{"compound": "amorphous InGaZnO4 of low density (4.75 g/cm³)", "system": "Ga atom (bonded to 4 O; 2.59 Å from the defect) at interstitial H (charge -1; as a hydroxyl; nearest metals Ga at 2.6 Å, In at 2.9 Å, In at 3.0 Å, Ga at 3.8 Å and Zn at 3.8 Å)", "method": "DFT (r2SCAN)", "remark": "not checked against measurements; a learned potential made the glass; metals trap two of the electrons, and in HSE06 such forms are almost never as stable as charge +1; without the cell's charged background, about 0.2 eV higher per unit of positive charge; with the core hole its sign may differ", "Ga 1s binding energy shift without final-state effects, relative to the Ga average in the defect-free film [eV]": 0.55, "initial-state chemical shift of the Ga 1s XPS binding energy from the same atom's defect-free value [eV]": -0.11}